Simulation summary

Au2AgAlTe4 in I-42m, neutral Au-on-Te antisite, 32-atom cell | r2SCAN+D4+SOC | near-Fermi-level density of states (DOS, window half-width ≈ 0.4 eV) 0.505 states/eV per atom
Pd5Sn7 in I4mm, point defect In_{Sn} (site 2 of 3), 1/21 substitution | r2SCAN+D3(BJ) | near-Fermi-level density of states (DOS, window half-width ≈ 0.4 eV) 0.335 states/eV per atom
Rb2CaThSe4 in P2/m | GGA-PBEsol | cell length a 7.401 Å | b lattice parameter 4.338 Å | unit-cell parameter c 8.231 Å
Sr3Sn4Sb in I4/mcm, neutral Sb-on-Sn antisite, 32-atom cell, from the pure elements | PET-OMat-S (machine-learned potential) | formation enthalpy -0.41 eV